Computed values

[DFT-r2SCAN] NiCuZnAl (P4mm): reflectance (450 nm) = 46 %, reflectance (550 nm) = 39 %, reflectance (633 nm) = 58 %, reflectance (650 nm) = 61 %
[DFT-r2SCAN] Ba2Pt4Zn3In (P-4m2): reflectance (450 nm) = 43 %, reflectance (550 nm) = 58 %, reflectance (633 nm) = 62 %, reflectance (650 nm) = 62 %
[DFT-r2SCAN] Ti5WRh4 (P4/mmm): reflectance (450 nm) = 46 %, reflectance (550 nm) = 50 %, reflectance (633 nm) = 53 %, reflectance (650 nm) = 54 %
[DFT-r2SCAN] TbCu2Ge2 (I4/mmm): reflectance (450 nm) = 49 %, reflectance (550 nm) = 47 %, reflectance (633 nm) = 51 %, reflectance (650 nm) = 52 %
[DFT-r2SCAN] ordered Mg1.5Zn0.5In (P4/mmm): reflectance (450 nm) = 83 %, reflectance (550 nm) = 84 %, reflectance (633 nm) = 78 %, reflectance (650 nm) = 76 %
[DFT-r2SCAN] Li3Hg (Fm-3m): reflectance (450 nm) = 85 %, reflectance (550 nm) = 89 %, reflectance (633 nm) = 90 %, reflectance (650 nm) = 90 %
[DFT-r2SCAN] CaIrSi3 (I4mm): reflectance (450 nm) = 51 %, reflectance (550 nm) = 55 %, reflectance (633 nm) = 60 %, reflectance (650 nm) = 61 %
[DFT-r2SCAN] La3Pd2Ga9 (Immm): reflectance (450 nm) = 55 %, reflectance (550 nm) = 62 %, reflectance (633 nm) = 61 %, reflectance (650 nm) = 61 %